binary-encounter-Bethe (BEB) theory on G0W0 levels//ωB97X-D3(BJ) run on gaseous SnCl(OH), name: chloro(hydroxo)tin (remark: not checked against measurements) finished: σ_ion (total, electron impact, 100 eV) = 9.09 Å², σ_ion (total, electron impact, 200 eV) = 7.05 Å², σ_ion (total, electron impact, 500 eV) = 4.06 Å², σ_ion (total, electron impact, 1000 eV) = 2.44 Å²
binary-encounter-Bethe (BEB) theory on G0W0 levels//ωB97X-D3(BJ) run on gaseous TiOCl2, name: dichlorooxotitanium (remark: not checked against measurements) finished: σ_ion (total, electron impact, 100 eV) = 11.2 Å², σ_ion (total, electron impact, 200 eV) = 9.01 Å², σ_ion (total, electron impact, 500 eV) = 5.37 Å², σ_ion (total, electron impact, 1000 eV) = 3.27 Å²
binary-encounter-Bethe (BEB) theory on G0W0 levels//ωB97X-D3(BJ) run on gaseous ZnCl2, name: zinc dichloride (remark: not checked against measurements) finished: σ_ion (total, electron impact, 100 eV) = 9.18 Å², σ_ion (total, electron impact, 200 eV) = 7.54 Å², σ_ion (total, electron impact, 500 eV) = 4.70 Å², σ_ion (total, electron impact, 1000 eV) = 2.97 Å²
binary-encounter-Bethe (BEB) theory on G0W0 levels//ωB97X-D3(BJ) run on gaseous RuO2F2, name: difluorodioxoruthenium (remark: not checked against measurements) finished: σ_ion (total, electron impact, 100 eV) = 9.61 Å², σ_ion (total, electron impact, 200 eV) = 8.68 Å², σ_ion (total, electron impact, 500 eV) = 5.67 Å², σ_ion (total, electron impact, 1000 eV) = 3.59 Å²
binary-encounter-Bethe (BEB) theory on G0W0 levels//ωB97X-D3(BJ) run on gaseous NiI2, name: nickel diiodide (remark: not checked against measurements) finished: σ_ion (total, electron impact, 100 eV) = 12.8 Å², σ_ion (total, electron impact, 200 eV) = 9.94 Å², σ_ion (total, electron impact, 500 eV) = 5.93 Å², σ_ion (total, electron impact, 1000 eV) = 3.66 Å²
binary-encounter-Bethe (BEB) theory on Hartree-Fock orbitals with an ωB97M-V threshold run on gaseous GaCl2(hfac), name: dichloro(hexafluoroacetylacetonato)gallium (remark: not checked against measurements) finished: σ_ion (total, electron impact, 100 eV) = 22.0 Å², σ_ion (total, electron impact, 200 eV) = 19.5 Å², σ_ion (total, electron impact, 500 eV) = 12.6 Å², σ_ion (total, electron impact, 1000 eV) = 8.01 Å²
binary-encounter-Bethe (BEB) theory on G0W0 levels//ωB97X-D3(BJ) run on gaseous CH3CCl3, name: 1,1,1-trichloroethane (remark: not checked against measurements) finished: σ_ion (total, electron impact, 100 eV) = 14.5 Å², σ_ion (total, electron impact, 200 eV) = 11.2 Å², σ_ion (total, electron impact, 500 eV) = 6.46 Å², σ_ion (total, electron impact, 1000 eV) = 3.88 Å²
binary-encounter-Bethe (BEB) theory on Hartree-Fock orbitals with an ωB97M-V threshold run on gaseous ScCl3(NMe3), name: trichloro(trimethylamine)scandium (remark: not checked against measurements) finished: σ_ion (total, electron impact, 100 eV) = 21.2 Å², σ_ion (total, electron impact, 200 eV) = 16.8 Å², σ_ion (total, electron impact, 500 eV) = 9.83 Å², σ_ion (total, electron impact, 1000 eV) = 5.95 Å²
binary-encounter-Bethe (BEB) theory on G0W0 levels//ωB97X-D3(BJ) run on gaseous MoF4Cl, name: chlorotetrafluoromolybdenum (remark: not checked against measurements) finished: σ_ion (total, electron impact, 100 eV) = 11.8 Å², σ_ion (total, electron impact, 200 eV) = 10.5 Å², σ_ion (total, electron impact, 500 eV) = 6.74 Å², σ_ion (total, electron impact, 1000 eV) = 4.24 Å²
binary-encounter-Bethe (BEB) theory on G0W0 levels//ωB97X-D3(BJ) run on gaseous GeH2(OMe)2, name: dimethoxygermane (remark: not checked against measurements) finished: σ_ion (total, electron impact, 100 eV) = 13.3 Å², σ_ion (total, electron impact, 200 eV) = 10.7 Å², σ_ion (total, electron impact, 500 eV) = 6.36 Å², σ_ion (total, electron impact, 1000 eV) = 3.87 Å²
binary-encounter-Bethe (BEB) theory on G0W0 levels//ωB97X-D3(BJ) run on gaseous CrOCl4, name: tetrachlorooxochromium (remark: not checked against measurements; spin-contaminated) finished: σ_ion (total, electron impact, 100 eV) = 17.6 Å², σ_ion (total, electron impact, 200 eV) = 14.1 Å², σ_ion (total, electron impact, 500 eV) = 8.38 Å², σ_ion (total, electron impact, 1000 eV) = 5.10 Å²
binary-encounter-Bethe (BEB) theory on G0W0 levels//ωB97X-D3(BJ) run on gaseous SO2Cl, name: chlorodioxosulfur (remark: not checked against measurements) finished: σ_ion (total, electron impact, 100 eV) = 8.66 Å², σ_ion (total, electron impact, 200 eV) = 7.19 Å², σ_ion (total, electron impact, 500 eV) = 4.36 Å², σ_ion (total, electron impact, 1000 eV) = 2.67 Å²